DFT results

Crystal & System & Theory & Remark & Result \\
\hline
reaction Mo((CH3)3CN)2(CH3NCH2)(N(CH3)2)* → Mo((CH3)3CN)2(N(CH3)2)* + CH3NCH2* on Mo/N-terminated β-Mo2N(001) & - & RPBE//rev-vdW-DF2 & the program warned about an electronic state; no saddle, and the path may rise further & energy of the highest point on the proposed path relative to the adsorbed reactant 0.01 eV \\
heavily doped β-Ga$_2$O$_3$ (C2/m) in which Zr occupies 2.5% of the Ga positions (N_Zr = 9.5×10²⁰ cm⁻³) & neutral dopant in a periodic supercell, site coordinated by 6 O, undoped r2SCAN lattice parameters, without SOC & HSE06 on r2SCAN geometries & not checked against measurements & Fermi level referenced to the CBM in the charged, jellium-compensated undoped cell with as many conduction electrons 1.071 eV \\
loss of one H atom from adsorbed CH$_3$C(CH)OH to the Ir(211) surface, leaving CH$_3$C(CH)O* and H* & - & rev-vdW-DF2 & the barrier may be too low, as DFT didn't follow the whole path & breaking O-H bond distance at the TS 1.59 angstrom; ν$_{imag}$ of the transition state (magnitude, slab frozen) 140 1/cm; net Bader charge of the adsorbate at the transition state -0.19 e; ΔE$_{ZPE}$‡ for the forward reaction -0.19 eV \\
a shorted capacitor of wurtzite AlN (0001) between Rh(111) electrodes & 8 cation planes thick, fcc Rh strained to fit the film, abrupt single-domain model & PBEsol in Quantum ESPRESSO on r2SCAN+rVV10 geometries & the same calculation in HSE06 missed its lab check & n-type Schottky barrier with polarisation pointing away from the interface 2.84 eV; Φ$_n$ (P pointing toward the interface) 2.79 eV; hole barrier height for polarization directed away from the interface 1.37 eV; hole barrier height for polarization directed toward the interface 1.42 eV \\